| formula | symmetry | case | theory | computed VBM–CBM gap [eV] | experiment |
|---|---|---|---|---|---|
| Hf1 Se6 Sn1 Zr1 | R-3, #148 | - | r²SCAN+D3(BJ) | 0.3 | - |
| Ag2 Hf1 O6 Se1 | Fm-3m, #225 | - | GW (G0W0@HSE06) | 3.6 | - |
| C1 Tl1 Y3 | Pm-3m, #221 | using the Sc3TlC cell parameters | rSCAN | 0.0 | - |
| NiAs-type magnesium telluride | P6_3/mmc, #194 | - | M06 | 2.1 | MgTe (phase not stated): band gap = 3.6 eV |